transition-state theory on RPBE with PBEsol's prefactor predicts that a single Rh adatom at a type-A step edge (square microfacet) of Pt(111) (remark: the same calculation in r2SCAN+rVV10 missed its lab check on barriers; functionals disagree on its spin; the prefactor is assumed, and may be tenfold off) has a rate constant k(25 °C) per path for descent of the step by the exchange mechanism of 9.2e+08 s⁻¹, a rate constant k(100 °C) per path for descent of the step by the exchange mechanism of 4.5e+09 s⁻¹, a rate constant k(250 °C) per path for descent of the step by the exchange mechanism of 2.7e+10 s⁻¹ and a rate constant k(400 °C) per path for descent of the step by the exchange mechanism of 7.5e+10 s⁻¹.
RPBE//rev-vdW-DF2 predicts that ScCl3_ad → ScCl2_ad + Cl_ad on the (010) facet of ScSi terminated by both Sc and Si (axis lengths c < a < b) (remark: this method puts whole depositions too far uphill) has a reaction energy E_rxn, non-interacting separate adsorbates of 0.51 eV.
ωB97X-D3(BJ) predicts that gaseous Mn(OH)(acac)⁻ (quintet, anion of: (acetylacetonato)(hydroxo)manganese) has a center-to-ligand d_min(Mn–O) of 1.937 Å, a max. central atom-ligand distance d(Mn-O) of 1.964 Å, a min ∠O-Mn-O of 99 deg and a widest O–Mn–O angle of 133 deg.
HSE06 ΔSCF on r2SCAN+rVV10 geometries predicts that an O atom (bonded to C and Al, and to Ga of the surface) of intact adsorbed AlMe2(OiPr) on bare GaAs(110) (coverage 0.74 per nm²) (remark: not checked against measurements) has an O 1s core-electron binding energy shift (ΔCEBE) from O bonded to both C and Al in an isolated (CH3)2AlOCH(CH3)2 molecule of -0.19 eV.
r2SCAN ΔSCF on r2SCAN+rVV10 geometries predicts that an O atom (bonded to C, and to Hf of the surface) of intact adsorbed CF3COOH on bare monoclinic HfO2(-111) (coverage 0.76 per nm²) (remark: its lab check passed, but had no case like this; at best metastable, as a reacted form is lower; a bond of the surface opens) has an O 1s binding energy (referenced to the vacuum level of the adsorbate-free surface, calibrated to one measured line) of 536.72 eV, an EB(O 1s) − EB(substrate O 1s) of 1.24 eV, an O 1s BE shift from the substrate line (initial-state part only) of 0.14 eV and a ΔBE_final(O 1s) vs. substrate peak of 1.10 eV.
r²SCAN predicts that polar orthorhombic (Pca21) Hf0.5Zr0.5O2 with Y on 6.25% of the cation sites and H on 3.12% of the anion sites (cell relaxed to zero stress, single Hf15Zr15Y2O62H2 SQS, all units switched together through Pbcm, oxygen penetrating the cation planes) (remark: the same calculation in r2SCAN+rVV10 missed its lab check; real films switch at far lower fields) has an intrinsic coercive field from the maximum slope of the switching path, forward of 15.7 MV/cm and an ideal coercive field from the steepest point of the switching energy profile, backward of 15.5 MV/cm.
HSE06 on r2SCAN+rVV10 geometries gives Si impurity replacing Hf at the 180° DW on (010) in the polar o-phase (Pca2_1) of HfO2 (tetragonal pattern not reversed, polar layers in register, biaxially strained -2% across the polar axis, charge 0, defect at (0, 0, 0) of the non-polar parent's unit cell, 52 Å² of wall per defect) (remark: not checked against measurements) a magnitude of the defect energy difference between the two domains of 0.001 eV.
HSE06 on r2SCAN geometries gives a Ga atom (bonded to 5 O at 1.83 to 2.08 Å) in non-crystalline In–Ga–Zn oxide with [In]:[Ga]:[Zn] = 2:3:1 (non-defective cell, melt-quench realization 6) (remark: such values missed their lab check; a learned potential made the glass) a ⁷¹Ga NMR quadrupolar coupling parameter C_Q of -27.3 MHz.
transition-state theory on RPBE//r2SCAN+rVV10 gives the etch step (*Ge)2(*GeH)Ge(OH) + HF(g) + HF(g) → (*Ge)2GeF(OH) + *GeH2 + HF(g) (HF breaking the Ge-Ge dimer bond, with a second HF as the proton's relay) on OH/H-terminated Ge(100)-(2×1) (one of each per dimer, all OH on one side of the row) (at the Ge initially bonded to O at 1.80 Å and to Ge at 2.44, 2.45 and 2.51 Å, breaking its 2.51 Å bond, 1.28 nm² cell) (remark: r2SCAN+rVV10 missed its lab check on barriers; the relay never takes the proton) a log₁₀ of the surface reaction rate constant k (s⁻¹) from the adsorbed state at 25 °C of -13.6, a log₁₀ of the surface reaction rate constant k (s⁻¹) from the adsorbed state at 250 °C of -1.8 and a log₁₀ of the surface reaction rate constant k (s⁻¹) from the adsorbed state at 600 °C of 4.6.
LAK on r2SCAN geometries predicts that an In atom (bonded to 6 O; 3.85 Å from the defect) at interstitial H (charge +1; as a hydroxyl; nearest metals Ga at 2.3 Å, In at 2.4 Å, Ga at 2.6 Å, In at 3.0 Å and In at 3.4 Å) in a-InGaO (In:Ga = 2:1) (remark: such values missed their lab check, which had only other elements; a learned potential made the glass) has a ¹¹⁵In C_Q of -156 MHz.
LAK on r2SCAN geometries gives a Zn atom (bonded to 4 O; 3.15 Å from the defect) at an O vacancy with one H 3.2 Å away (charge -1; as H on metal; the missing O was bonded to 1 In, 1 Ga and 1 Zn; the metals nearest to the vacant site are In at 1.7 Å, In at 2.0 Å, In at 2.3 Å, Zn at 2.3 Å and Zn at 3.7 Å) in non-crystalline In–Ga–Zn oxide with [In]:[Ga]:[Zn] = 5:1:6 (remark: such values missed their lab check; a learned potential made the glass; the structure isn't a minimum in HSE06; metals trap two of the electrons, and in HSE06 such forms are almost never as stable as charge +1) a QCC C_Q for Zn-67 of 42.6 MHz.
harmonic transition-state theory on rev-vdW-DF2 predicts that the reaction Mo(CH2CHCH2)Cp(CO)2* → MoCp(CO)2* + CH2CHCH2* on Mo(321) (remark: this method missed its lab check on barriers; DFT didn't follow the whole path) has a common logarithm of the rate constant of the back reaction in s⁻¹ per site, at 300 °C and unit coverages of -2.1.
HSE06 on r2SCAN geometries predicts that an O atom (bonded to 3 Ga; 2.65 Å from the defect) at an O vacancy with one H 2.9 Å away (charge -1; as H on metal; the missing O was bonded to 3 Ga; the metals nearest to the vacant site are Ga at 1.5 Å, Ga at 1.6 Å, Ga at 2.1 Å, Ga at 3.1 Å and Ga at 3.5 Å) in a-GaZnO (Ga:Zn = 5:1) (remark: such values missed their lab check; a learned potential made the glass; metals trap two of the electrons) has a ¹⁷O quadrupolar coupling constant C_Q of 6.52 MHz.
HSE06-D3(BJ)//r2SCAN+rVV10 predicts that the reaction O-H* + O-Y(OH)2* → (O)2Y(OH)* + H2O (condensation; following O-H* + YCp3 → O-Y(C5H5)2* + CpH and then O-Y(C5H5)2* + H2O → O-Y(C5H5)(OH)* + CpH and then O-Y(C5H5)(OH)* + H2O → O-Y(OH)2* + CpH; the grafted Y is bonded to two O and one OH of the surface) on OH-functionalized amorphous SiO2 (4.1 groups/nm²) (cell area 1.45 nm²) (remark: a surface group had already gained or lost an atom, unlike in the equation; may be largely strain; one patch of a glass that a learned potential made; the starting fragment isn't quite the equation's) has a computed energy gap of the reacted thin slab including surface states once any gaseous product has left of 6.56 eV, a highest occupied level of the slab relative to the vacuum level after the reaction and removal of any gaseous product of -8.03 eV and a vacuum-referenced LUMO level of the slab after the step and desorption of any gaseous product of -1.47 eV.
r²SCAN gives interstitial O near SiO2 on the (0001) and (000-1) faces of 4H-SiC (2.2 Å into the 4H-SiC from interface 2, the C face, (000-1), of 4H-SiC against SiO2, bonded to 3 Si at charge +2, bonded to 1 C + 2 Si at charge -2) (remark: one site in one model; includes a wider rearrangement of the stack; involves a charge that breaks a bond of the interface's own; the defect moves or rebonds away from this site; its depth differs with its charge; the same calculation in HSE06 missed its lab check) an ε(+2/+1) − E_VBM, 4H-SiC of 0.44 eV and an ε(+1/0) − E_VBM, 4H-SiC of 1.37 eV.
r2SCAN on r2SCAN+rVV10 geometries predicts that a surface Zn atom (bonded to 3 O, and to N of the adsorbate; 1.2 Å below the adsorbate-free surface's top heavy atom; one of 2 alike) beside the adsorbed product of the step O-H* + Sn(tBu)(NMe2)3 → O-Sn(tBu)(NMe2)2* + HNMe2 on hydroxylated (0001) surface of wurtzite ZnO with 5.6 bridging OH groups per nm² (adsorption density 0.92 nm⁻²) (remark: the slab has an unscreened polarization field; the product may have lower forms) has a ground-state Bader charge of Zn of 1.24 e, a final-state partial charge on Zn from Bader analysis, including the charge of the core hole of 1.81 e and an initial-state Zn 2p3/2 CLS range over like atoms (max − min) of 0.13 eV.
RPBE at r2SCAN's lattice predicts that the N–vacancy complex (NO–VIn) in bixbyite In2O3 (charge 0, C1 symmetry, local vibrational mode: the highest of 2, mainly a stretch of O-N) (remark: its lab check passed, but had no case like this) has a harmonic vibrational frequency of 1433 cm⁻¹.
HSE06 gives the Ga–vacancy complex (GaTi–VO) in rutile (TiO2) (charge +2, spin 1/2, about C1 symmetry, nucleus: O with 2 Ti at 1.91 to 2.00 Å and 1 Ga at 1.96 Å, 2.67 Å from the atom with the most spin) an isotropic part of the ¹⁷O hyperfine tensor of -4.11 MHz, a ¹⁷O anisotropic hfi parameter (A∥ − a)/2 of -4.31 MHz, a ¹⁷O CQ of -3.27 MHz, an asymmetry parameter η of 0.61, a local spin population from Voronoi analysis of 0.022 electrons and a s-projected spin magnetization within the atom's PAW sphere of 0.001 electrons.
ωB97M-V/SMD//B3LYP-D4 predicts that the second intermediate in the aqueous cleavage of the Si-Si bond of Si(SiH3)2F-SiH3 (a cluster model of silicon) by water (helped by NH3) (3 further explicit waters, etchant at 1 mol/L, associative path; at this point: with the bond broken and a new group on the center) has an IAO-derived charge of the silicon center of 1.10 e, a net atomic charge of the leaving Si from IAO population analysis of -0.25 e and a Si–O Wiberg index for the newly created bond of 0.79.
r2SCAN+rVV10 gives the band of the Al-Cl stretch of Cl bonded to Al and Mo (3 modes per cell) at the reacting site after the step MoOCl4 → MoOCl3* + Cl* on Al(111) with no preadsorbed species (1.1 nm² surface cell) (remark: such values missed their lab check in r2SCAN+rVV10; the product may have lower forms) an intensity-weighted mean harmonic frequency of 323 cm⁻¹.
HSE06 predicts that threefold-coordinated Si atom bonded to two N and one O, close to the Si2N2O/Si(001) interface (3.5 Å into the amorphous Si2N2O from interface 1, total charge 0, reaction: Si• + HF → Si-F + H) (remark: one path at one site in one model; an end point may not be fully relaxed; not checked against measurements) has a reaction energy referenced to isolated reactants, with the products fully separated of -0.65 eV.
r2SCAN+rVV10 predicts that a single Hf adatom on bare AlN(10-10) (remark: the adatom is metastable, as it's lower once it enters or rearranges the surface) has a shortest adatom–N bond length at the global-minimum site of 2.02 Å, an adsorption height at the most stable site, measured from the clean surface's topmost atom of 1.51 Å, a Bader charge in the most favourable adsorption site of 1.06 e and a magnitude of the Hirshfeld atomic spin population N↑ − N↓ of the adatom at the minimum-energy site of 0.69 μ_B.
PBEsol on HSE06 geometries predicts that Sn on Mg's site in MgO in Fm-3m (charge +1, spin 1/2, about Oh symmetry, nucleus: Sn with 6 O at 2.18 Å, part of the defect and with the most spin) (remark: this charge is never the stable one; the isotropic part lacks core polarization) has an isotropic ¹¹⁹Sn hyperfine coupling constant A_iso of -21437 MHz and an axial component b of the tin-119 hyperfine tensor (A∥ = A_iso + 2b) of 0.00 MHz.
HSE06 ΔSCF on r2SCAN+rVV10 geometries predicts that a C atom (bonded to 2 H, N and C; C-N 1.50 Å, C-C 1.52 Å) of intact adsorbed Zr(NEtMe)4 on bare (0001)-oriented β-Si3N4 surface (adsorption density 0.67 nm⁻²) (remark: its lab check passed, but had no case like this; the surface is metastable, as it has a lower form; partly dissociated, with a bond stretched by over 18%) has a C 1s binding energy (referenced to the vacuum level of the adsorbate-free surface, calibrated to one measured line) of 290.67 eV.
ωB97X-D3(BJ) predicts that the oxo-transfer reaction CuI + N2O → CuOI + N2 in the gas phase has a Cu–O internuclear separation for the new bond in the first-listed product of 1.71 Å, a Mayer bond order (MBO) of the newly formed Cu–O bond in the first product of 1.22 and a net atomic charge of Cu in the first product by Hirshfeld partitioning of 0.46 e.
HSEsol predicts that the Be–P complex (BeSi–PC) in 4H-SiC in P63mc (lowest-energy structure taken separately for each charge) (remark: not checked against measurements) has a relaxation volume at charge -1, Fermi level at the top of the valence band of 8.9 Å³, an Ω_rel for q = -1 with EF at the conduction-band minimum of 8.6 Å³, a ∂E^f/∂ε_biax, (001) plane, tensile ε > 0, q = -1, EF = VBM of -201 meV/%, a strain derivative of the defect formation energy for uniaxial stress along [100] (tensile strain positive), charge state -1, EF at the VBM, minimum over defect orientations of -84 meV/% and a maximum strain derivative of the defect formation energy over orientations, uniaxial tension along [100], charge state -1, Fermi level at the VBM of -76 meV/%.
r²SCAN predicts that the F-43m SiGe host with beryllium incorporated at 3.12% of the germanium lattice positions (7.3×10²⁰ cm⁻³) (neutral dopants arranged periodically in an ordered alloy, fixed undoped r2SCAN cell, without spin-orbit interaction) (remark: not checked against measurements) has a cell volume times rms matrix element of the dopant potential between valence states separated by 0.57 Å⁻¹ and lying 0.34 eV from the band edge of 80 eV Å³.
r2SCAN-D4/SMD//B3LYP-D4 gives H3O⁺-assisted cleavage of the Ge–Si bond by HF in water for the GeH3-SiH3 cluster model of SiGe (3 further explicit waters, etchant at 1 mol/L, its parts already together, an alternative to the lowest path found, dissociative path) (remark: this method missed its lab check; rough, as a constrained structure stands in for a saddle; ωB97M-V's barriers for Ge and SiGe are far above those from measured etch rates) a maximum Gibbs energy rise from the reactants or any minimum to a later transition state at 25 °C of 184.1 kJ/mol.
LAK on r2SCAN geometries gives an O atom (bonded to 3 Ga; 3.93 Å from the defect) at interstitial H (charge +1; as a hydroxyl; nearest metals Ga at 2.4 Å, Ga at 2.4 Å, Ga at 2.6 Å, Ga at 2.7 Å and Ga at 3.4 Å) in amorphous-phase Ga2O3 (remark: such values missed their lab check; a learned potential made the glass) a ¹⁷O quadrupolar coupling constant C_Q of 5.59 MHz.
rev-vdW-DF2 predicts that CH3OH* dissociation to CH3O* and H* on Rh(111) with 1.9 preadsorbed methylcyclopentadienyl groups per nm² (supercell area of 1.57 nm²) (remark: this method missed its lab check on clean surfaces' barriers; it binds differently on the clean surface; the clean surface's cell may differ in width) has a change in apparent activation energy relative to the clean surface, both measured from the gas phase of -0.06 eV.
PBEsol gives diffusion of the pair of substitutional Mg and a vacancy on Si sites along the (114)[1-10] symmetric tilt grain boundary in C11b MoSi2 (remark: not checked against measurements; may be too low, as the bulk's cell is small) a migration barrier in the easiest direction minus the bulk's, plus the segregation energy of -2.43 eV.
PBEsol gives the band of the umbrella of SiH3 bonded to O (mixed with the antisymmetric deformation of SiH3 bonded to O; one mode per cell) at the reacting site before the step O-H* + O-SiH3* → (O)2SiH2* + H2 (earlier: SiH3(NiPr2) binds at O-H and loses NiPr2 as HNiPr2) on a-InGaZnO4 with 6.9 surface OH sites per nm² (1.2 nm² surface cell) (remark: not checked against measurements; one small patch, and a learned potential made the glass; rough, from few k-points) an IIR per cell (in-plane, x + y) of 89 km/mol.